First-principles data

Calculations on the gas-phase dissociative electron attachment e⁻ + Si(vinyl)Cl3 → Si(vinyl)Cl2⁻ + Cl with r²SCAN-D4//ωB97X-D3(BJ) (remark: not checked against measurements) yield a thermochemical threshold energy at 0 K of 2.53 eV. With TASK on r²SCAN geometries, we obtain for hexagonal ZnO (P63mc) with Si substituting for 6.25% of the Zn atoms (2.6×10²¹ cm⁻³) (neutral dopants in a periodic supercell, undoped r2SCAN lattice parameters, without SOC) (remark: the same calculation in HSE06 missed its lab check) an optical effective mass of the electrons of 0.698 m_e and a unscreened plasma energy of 3.23 eV. Calculations on the reaction cyclo[C(CH2CH3)(SiI2)CHCHCHCH]* → (EtCp)* + SiI2* on Ru/Si-terminated CsCl-type RuSi(110) with optB88-vdW//rev-vdW-DF2 (remark: not checked against measurements) yield a reaction energy (each species adsorbed separately) of 0.31 eV. With rev-vdW-DF2, we obtain for atomic H adsorbed on Mo(110) precovered with 9.1 O per nm² (1.75 nm² cell) a net Bader charge on the adsorbate of -0.40 e, a work function change on adsorption of 0.04 eV and a highest harmonic wavenumber of the adsorbate of 1328 cm-1.